Calculated properties

| compound | symmetry | case | theory | remark | result |
|---|---|---|---|---|---|
| rhombohedral Ni6FeO7 | R-3, No. 148 | - | r2SCAN+U | - | ΔE_f -1.26 eV atom⁻¹ |
| trigonal LuAg3Sb2 | P-3m1, No. 164 | NSP calculation | r2SCAN+rVV10 | - | ΔE_f -0.31 eV atom⁻¹ |
| tetragonal Ti5Fe3Rh5Sn5 | I-4m2, No. 119 | - | DFT (LDA) | - | bulk modulus B 181 GPa |
| CrRuP | P-62m | - | DFT-r2SCAN | - | calculated energy band gap 0.00 eV |
| tetragonal Nb4BeSi | P4/mcc, No. 124 | (210) surface plane | DFT-r2SCAN | - | surface energy 2.85 J m-2 |
| rhombohedral Al6WO12 | R-3, No. 148 | (0001) surface plane | DFT-r2SCAN | - | ionization potential (IP) 9.39 eV |
| SrRu2SiBi2 | Cm | - | DFT-r2SCAN | - | magnetic moment per atom 0.00 Bohr magnetons per atom |
| C15 TiCo2 | Fd-3m, No. 227 | - | PBEsol+DMFT at 600 K with a fixed double counting | - | magnetic-ion character at the poorer band edge in DMFT, set to 0 if gapless or if a wide band determines the gap 0.00 % |
| rhombohedral InWN3 | R-3, No. 148 | - | DFT-r2SCAN | - | ΔE_f -0.24 eV atom⁻¹ |
| trigonal Mn11Pb2As6 | P-3m1, No. 164 | - | DFT-r2SCAN | - | mass density 6.69 g/cm³; energy relative to competing phases 64 meV per atom; cohesive energy 3.35 eV atom⁻¹; electronic DOS g(E_F) 0.34 per eV per atom |
| monoclinic Ag4Se | P21/m, No. 11 | - | r2SCAN+rVV10 | - | ΔE_f -0.06 eV atom⁻¹ |
| triclinic GeSb2Se6 | P1, No. 1 | - | r2SCAN+rVV10 | - | V/N 29.0 Å³/atom |
| tetragonal HfMo2Mn | P4mm, No. 99 | - | DFT-r2SCAN | - | largest atomic magnetic moment 3.41 Bohr magnetons; magnetic polarization J 0.00 T; absolute spin polarisation at the Fermi level 0.00 %; energy gain of the FM state over the most stable alternative spin configuration -8 meV per magnetic atom |
| Ta2Mn3Fe | P63/mmc | - | DFT-r2SCAN | - | electronic DOS g(E_F) 0.72 per eV per atom |
| tetragonal ZrSi6 | I41/amd, No. 141 | - | DFT-r2SCAN | - | ΔE_f 0.04 eV atom⁻¹ |
| monoclinic Ni2MoSe5 | C2/m, No. 12 | - | r2SCAN+rVV10 | - | magnetic moment per atom 0.00 Bohr magnetons per atom |
| rhombohedral MnRu4AlB2 | R-3m, No. 166 | - | DFT-r2SCAN | - | mass density 8.80 g/cm³; energy relative to competing phases 188 meV per atom; cohesive energy 5.78 eV atom⁻¹; electronic DOS g(E_F) 0.71 per eV per atom |
| monoclinic CaNiIn2O5 | C2/m, No. 12 | - | r2SCAN+U | - | calculated energy band gap 2.13 eV |
| monoclinic InRuO4 | P2/c, No. 13 | - | DFT-r2SCAN | - | calculated smallest valence-to-conduction band separation at the same k-point 0.99 eV |
| monoclinic AuTaO4 | P21/m, No. 11 | - | DFT-r2SCAN | - | V/N 12.8 Å³/atom |
| LiTa3Ir3AlSn2 | Imm2 | (010) surface | DFT-r2SCAN | - | surface energy 2.06 J m-2 |
| Nd2Zr3N3 | P4/n | - | DFT-r2SCAN | - | mass density 6.85 g/cm³; energy relative to competing phases 90 meV per atom; electronic DOS g(E_F) 0.61 per eV per atom |
| trigonal Co2Ni3In | P-3m1, No. 164 | - | DFT-r2SCAN | - | ΔE_f -0.02 eV atom⁻¹ |
| trigonal YZnON | P3m1, No. 156 | (01-11) surface plane | DFT-r2SCAN | may be polar | surface energy 1.31 J m-2 |